DFT results

orthorhombic K2NaGaP2 (#72) by PBE (remark: doubtful) -> hole effective mass (harmonic mean over directions) 0.523 mₑ
alpha-quartz SiO2, at 8 GPa by PBE (remark: doubtful) -> hole effective mass (harmonic mean over directions) 4.427 mₑ